ScB7N8 (space group Amm2) / vdW-DF2 / theoretical min. direct gap 1.544 eV
strontium zirconium titanium oxide (Sr2ZrTiO6) (space group P4mm), at p = 2 GPa / PW91+U / theoretical min. direct gap 3.054 eV